Computed values

Calculations on cubic Ce3Ga [Pm-3m] with r2SCAN yield a theoretical band gap of 0.00 eV.
In experiments on GeSe2 (phase not stated), the formation enthalpy is -0.322 eV/atom (single crystal, 298.15 K, mean of two discrepant calorimetric methods, uncertainty 12 kJ/mol, fluorine combustion). With HSEsol, we obtain for orthorhombic germanium(IV) selenide [Fdd2] a formation energy of -0.31 eV/atom.
Calculations on cubic ordered Mg0.5Cd0.5S [F-43m] with HSE06 yield a theoretical band gap of 3.00 eV.
With r2SCAN, we obtain for tetragonal TlYI4 [P4/mmm] a net magnetic moment of 0.00 μB/atom.
Calculations on LuYCo2Ge4 [Pmma] with r2SCAN yield a density of 8.11 g/cm³, an energy above competing phases of 27 meV/atom, a cohesive energy of 4.74 eV/atom and a states at Fermi level of 0.42 per eV per atom.
With r2SCAN+U+rVV10, we obtain for orthorhombic CoReO4 [Cmmm] a volume of 10.6 Å³/atom.
Calculations on trigonal PtTi2O6 [P-31m] with r2SCAN+rVV10 yield a net magnetic moment of 0.00 μB/atom.
Calculations on triclinic Pb2(OH)Cl3·4H2O [P1] (spin polarization neglected) with r2SCAN+rVV10 yield a formation energy of -1.16 eV/atom.
With PBE, we obtain for Re3PtB5 [P3m1] a bulk modulus of 297 GPa.
With r2SCAN, we obtain for Sc3Cu2AuSi3 [P-62m] a volume of 16.3 Å³/atom.
With r2SCAN+rVV10, we obtain for monoclinic Rb2TeS2 [C2/c] a density of 3.79 g/cm³, an energy above competing phases of 22 meV/atom and a cohesive energy of 3.04 eV/atom.
With r2SCAN, we obtain for rhombohedral YCuO3 [R3m] a density of 5.43 g/cm³, an energy above competing phases of 127 meV/atom, a cohesive energy of 5.49 eV/atom and a states at Fermi level of 0.17 per eV per atom.